formula	symmetry	system	theory	surface formation energy [J/m^2]
CaCu6In6	Immm	(013) facet	r2SCAN	0.98